At the DD-PBE0 on HSE06 geometries level, P_Si-V_Si in 4H-carborundum (P63mc) (4H polytype, charge -2, spin 1/2, on the hexagonal site of Si and the quasi-cubic site of Si, about C1 symmetry, nucleus: C with 4 Si at 1.88 to 1.90 Å, 2.92 Å from the atom with the most spin) shows an isotropic ¹³C hyperfine coupling a of 14.5 MHz, an axial ¹³C hyperfine coupling b (A∥ = a + 2b) of 5.77 MHz and a net spin on the atom (in its Voronoi cell) of 0.049 electrons.